Computed values

Formula & Symmetry & Case & Theory & Remark & Result & observed \\
\hline
LiIrPtAl & P4/nmm, tetragonal & - & r²SCAN & - & ΔE$_{f}$ -0.83 eV/atom & - \\
SnBi$_{2}$Po$_{2}$Te$_{2}$ & R$\bar{3}$m, rhombohedral & - & r²SCAN+rVV10 & - & static dielectric constant ε$_{0}$ 166.2 & - \\
CuAu-ordered copper aluminum diselenide & - & temperature: 300, carriers: holes, doping: 19 & r²SCAN & - & second-best-axis μ$_{p}$ at 300 K computed with AMSET 47 cm2/V·s; ratio of POP to total scattering rate for holes in the pristine crystal at T = 300 K 94 %; hole drift mobility μ computed using AMSET at a carrier density of 10¹⁹ cm⁻³ and 300 K 29 cm2/V·s; σ (p = 10¹⁹ cm⁻³, 300 K, AMSET) 47 S/cm; hole deformation potential Ξ$_{h}$ 1.3 eV; high-frequency dielectric constant used as input to AMSET 6.9 & - \\
Ra$_{2}$SmTaO$_{6}$ & Fm$\bar{3}$m, cubic & - & r²SCAN & 4f levels left out & calculated bandgap 3.99 eV & - \\
TlGeCl3 & R3c & - & r²SCAN & - & calculated bandgap 3.72 eV & - \\
CaSnP$_{2}$S$_{6}$ & Pc, monoclinic & - & r²SCAN+rVV10 & - & ΔE$_{f}$ -0.84 eV/atom & - \\
K$_{2}$HfO$_{3}$ & P6$_{3}$/mcm, hexagonal & - & r²SCAN+rVV10 & - & static dielectric constant ε$_{0}$ 18.1 & - \\
TlCaF$_{3}$ & R$\bar{3}$, rhombohedral & - & HSE & - & static dielectric constant ε$_{0}$ 8.4 & - \\
BaTi$_{4}$S$_{8}$ & R$\bar{3}$m, rhombohedral & - & r²SCAN & - & degree of current spin polarization (negative when minority-spin dominated) 12 %; lowest Drude plasma frequency in any crystal direction 0.44 eV; largest principal plasma frequency 2.92 eV; resistivity–mean free path product 30.6 10⁻¹⁶ Ω m²; product of bulk resistivity and mean free path along the most favourable axis 20.6 10⁻¹⁶ Ω m²; worst-axis ρλ product 814.7 10⁻¹⁶ Ω m² & - \\
NaLi$_{2}$Sb & F$\bar{4}$3m, cubic & - & HSE & - & calculated min. direct gap 1.99 eV & - \\
Zr$_{3}$Sb & I$\bar{4}$2m, tetragonal & - & r²SCAN+rVV10 & - & degree of current spin polarization (negative when minority-spin dominated) 0.0 %; rms electron velocity at the Fermi level 1.73 10⁵ m/s; lowest Drude plasma frequency in any crystal direction 1.33 eV; resistivity–mean free path product 37.7 10⁻¹⁶ Ω m²; product of bulk resistivity and mean free path along the most favourable axis 23.3 10⁻¹⁶ Ω m²; worst-axis ρλ product 54.5 10⁻¹⁶ Ω m² & - \\
RbBiTi$_{2}$O$_{6}$ & R3m, rhombohedral & - & r²SCAN & - & ΔE$_{f}$ -2.59 eV/atom & - \\
Cs$_{2}$PbI$_{2}$F$_{2}$ & I4/mmm, tetragonal & - & r²SCAN+rVV10 & - & average volume per atom 33.1 A^3/atom & - \\
ordered Ga$_{0.25}$Al$_{0.75}$ & Pm$\bar{3}$m, cubic & - & PBEsol, fully quasi-harmonic & - & PBEsol orientation-averaged coefficient of linear thermal expansion α at 300 K in the full quasiharmonic approximation 28.8 10⁻⁶/K & - \\
LuCuAs$_{2}$ & P4/nmm, tetragonal & - & r²SCAN & - & crystallographic density D$_{x}$ 9.01 g/cm3; E$_{hull}$ (compound itself excluded from the hull) 6 meV atom⁻¹; atomisation energy per atom 4.33 eV/atom; electronic density of states at the Fermi level N(E$_{F}$) 0.19 per eV per atom & - \\
Bi2O3 & P-421c & - & r²SCAN, of the electrons alone, at long wavelengths & - & Δn 0.032; RI 2.444 & Bi2O3 (monoclinic, P21/c): refractive index 2.45 (at 589 nm, only one index listed) \\